DFT results

DFT-PBEsol gives the (11-20) surface of B2PSb (R3m) (10.4 Å film) an E_surf of 1.26 J/m².
r²SCAN+D3(BJ)-ATM+SOC gives the (110) surface of Mg2AuAg (Fm-3m) (film 9.2 angstroms in thickness) an E_surf of 1.12 J/m².
hybrid DFT (HSE06) gives the (100) surface of BaI4 (P-1) (film 11.5 angstroms in thickness) (remark: doubtful: it includes the strain energy of another functional's geometry) an E_surf of 0.11 J/m².
DFT (r2SCAN) gives the (010) surface of Ca2Ga3Al (Cm) (film 9.0 angstroms in thickness) an E_surf of 0.97 J/m².